LDA gives orthorhombic InGaSbBi (I2_12_12_1, No. 24) a density of states within about 0.4 eV of the Fermi level of 0.102 states/eV per atom.
HSE06 predicts that orthorhombic Pt5Ag3 (Amm2, No. 38) has a density of states within about 0.4 eV of the Fermi level of 0.550 states/eV per atom.
rev-vdW-DF2 predicts that substitutional In on the Nb site (site 2 of 2) in hexagonal NbSe2 (P6_3/mmc, No. 194) (1 out of 12) has a density of states within about 0.4 eV of the Fermi level of 0.610 states/eV per atom.
SCAN gives cubic TiPdNiAl (F-43m, No. 216) a density of states within about 0.4 eV of the Fermi level of 0.718 states/eV per atom.